Simulation summary

Within HSE06 on r²SCAN+rVV10 geometries, non-polar orthorhombic (Pbcn) HfO2 with Al on 6.25% of the cation sites, compensating vacancies on 1.56% of the O sites and uncompensated vacancies on 1.56% of the O sites (zero stress, one Hf₃₀Al₂O₆₂ special quasirandom structure (SQS)) (remark: not checked against measurements) is found to have a calculated energy band gap (counting any defect levels) of 2.5 eV.
Within r²SCAN, polar orthorhombic (Pca2_1) Hf₀.₅Zr₀.₅O₂, Al on 3.12% of cation sites, Ga on 3.12% of cation sites, compensating O vacancies on 1.56% of O sites (zero stress, one Hf₁₅Zr₁₅AlGaO₆₃ special quasirandom structure (SQS)) (remark: not checked against measurements) is found to have a calculated energy band gap (counting any defect levels) of 4.0 eV.
Y-doped polar orthorhombic Hf₀.₅Zr₀.₅O₂ (Pca2₁) with Y on 6.25% of cation sites and charge-compensating vacancies on 1.56% of O sites ((001)-oriented film at -2% biaxial strain, single Hf₁₅Zr₁₅Y₂O₆₃ special quasirandom structure) was studied in GGA-PBEsol (remark: not checked against measurements), where its calculated energy band gap (counting any defect levels) equals 3.4 eV.
Within HSE06 on r²SCAN+rVV10 geometries, wurtzite ZnO alloyed with Ca at 50% of the cation sites (stress-free, one Zn₂₄Ca₂₄O₄₈ SQS, homogeneous ferroelectric reversal along the path through the layered-hexagonal nonpolar reference) is found to have a calculated energy band gap (at the transition state) of 3.5 eV.